First-principles data

Pt5IrHf2 (space group Pbam), 193Ir Mössbauer spectrum; r2SCAN; quadrupole splitting (QS) at the Ir site: -0.81 mm/s; Vzz(Ir): -5.12 ×10²¹ V/m²; asymmetry parameter of the electric field gradient at Ir: 0.44
Fe2MoGe3 (space group Pmc2_1); r²SCAN with spin–orbit coupling; magnetocrystalline anisotropy energy per unit volume: 0.23 MJ/m³; magneto-crystalline anisotropy energy E_MCA: 0.062 meV per magnetic atom; magnetic anisotropy field HK: 0.98 T
InZn3AgS5 (space group P1), Mn atom occupying a Zn lattice site, Wyckoff position 1a at (0.5, 0.94, 0.79), chemical potentials most favourable to the defect; r²SCAN with HSE06 band edges; formation energy (EF = Eg/2): 0.04 eV
Pd2IrSr8 (space group C2/m), 193Ir Mössbauer spectrum; r²SCAN+rVV10; quadrupole splitting (QS) at the Ir site: 0.67 mm/s; Vzz(Ir): 3.92 ×10²¹ V/m²; asymmetry parameter of the electric field gradient at Ir: 0.85
IrMgSc (space group I4mm), 193Ir Mössbauer spectrum; r2SCAN; quadrupole splitting (QS) at the Ir site: -0.60 mm/s; Vzz(Ir): -3.92 ×10²¹ V/m²; asymmetry parameter of the electric field gradient at Ir: 0.00
SrIr2In5 (space group Immm); r2SCAN; Vzz(Ir): 9.69 ×10²¹ V/m²; asymmetry parameter of the electric field gradient at Ir: 0.88
Zn3AuCu (space group P2_1/m); r2SCAN; abs(CQ) for Au: 182 MHz; frequency of the uppermost Au NQR line: 95.6 MHz
PdIrLaSi2 (space group I-4m2); r2SCAN; Vzz(Si): -1.93 ×10²¹ V/m²
Sc2Ba3S6 (space group I4/mmm); r²SCAN with spin–orbit coupling; relaxation-time-normalized electrical conductivity of the undoped crystal parallel to the a axis at 600 K: 1.7e-05 ×10¹⁸ per Ω m s; intrinsic c-axis conductivity normalised by the relaxation time τ at 600 K: 4e-08 ×10¹⁸ per Ω m s
kyanite (Al2SiO5), Ti atom occupying an Al lattice site, 2i site at (0.45, 0.7, 0.7), under the growth conditions most favorable for the defect; r²SCAN with HSE06 band edges; formation energy (EF = Eg/2): 0.49 eV
Ti6IrAu (space group Pm-3), 197Au Mössbauer spectrum; r2SCAN; quadrupole splitting (QS) at the Au site: 0.11 mm/s; Vzz(Au): 0.97 ×10²¹ V/m²; asymmetry parameter of the electric field gradient at Au: 0.41
Fe2Ni8Ir (space group C2/m); r²SCAN with spin–orbit coupling; local orbital moment on Fe with [0.56 0 1] as the spin quantisation axis: 0.062 Bohr magnetons; local orbital moment on Ir with [0.56 0 1] as the spin quantisation axis: 0.082 Bohr magnetons; local orbital moment on Fe with [−0.29 0 1] as the spin quantisation axis: 0.069 Bohr magnetons; local orbital moment on Ir with [−0.29 0 1] as the spin quantisation axis: 0.068 Bohr magnetons
PbEu (space group P4/mmm); PBEsol; ρa(300 K): 25 μΩ cm; ρ (I ∥ c) at 300 K: 160 μΩ cm
IrRh2Ni (space group I4/mmm); r²SCAN with spin–orbit coupling; local orbital moment on Ni with [0 1 0.31] as the spin quantisation axis: 0.029 Bohr magnetons; local orbital moment on Rh with [0 1 0.31] as the spin quantisation axis: 0.008 Bohr magnetons; nickel orbital moment m_orb for S ∥ a: 0.028 Bohr magnetons
Ti3AuO (space group Cmcm), 197Au Mössbauer spectrum; r2SCAN; quadrupole splitting (QS) at the Au site: 3.32 mm/s; Vzz(Au): 31.0 ×10²¹ V/m²; asymmetry parameter of the electric field gradient at Au: 0.24
Sr3Cr2NbO9 (space group P-3m1); HSE06; calculated bandgap: 1.3 eV